First-principles data

Ba2InHfO6 (Fm-3m) by DFT-r2SCAN → μ_0M_s 0.078 T, electron spin polarisation at ε_F -99 %
RbSrMoF6 (Imma) by r2SCAN+U → μ_0M_s 0.22 T
Fe6O7F5 (Pm) by r2SCAN+U → μ_0M_s 0.059 T
Fe3Co2Ni3 (Immm) by DFT-r2SCAN → μ_0M_s 1.88 T, electron spin polarisation at ε_F -57 %
PbGa2UCl8 (P2/m) by r2SCAN+rVV10 → μ_0M_s 0.064 T
Sr2TiRuO6 (P4/mmm) by DFT-r2SCAN → μ_0M_s 0.19 T, electron spin polarisation at ε_F -97 %
KAgCoBr4 (I-4) by r2SCAN+U+rVV10 → μ_0M_s 0.16 T
Rb2CrNp2S6 (C2/m) by r2SCAN+rVV10 → μ_0M_s 0.38 T, electron spin polarisation at ε_F 100 %
VNiRhGa (I-4m2) by DFT-r2SCAN → μ_0M_s 0.23 T, electron spin polarisation at ε_F 61 %
Li5PtO5 (C2/m) by DFT-r2SCAN → μ_0M_s 0.11 T, electron spin polarisation at ε_F -91 %
Ni5CoSe8 (F-43m) by DFT-r2SCAN → μ_0M_s 0.011 T, electron spin polarisation at ε_F -54 %
ScNi2B2 (I4/mmm) by DFT-r2SCAN → μ_0M_s 0.069 T, electron spin polarisation at ε_F 13 %
ZnRu2O6 (P321) by DFT-r2SCAN → μ_0M_s 0.001 T, electron spin polarisation at ε_F -4 %
RaSr2Mn2Si4O14 (C2) by r2SCAN+U → μ_0M_s 0.31 T
RbPuBrCl3 (C2/m) by r2SCAN+rVV10 → μ_0M_s 0.32 T
Sc3InAl (Cmcm) by DFT-r2SCAN → μ_0M_s 0.017 T, electron spin polarisation at ε_F -19 %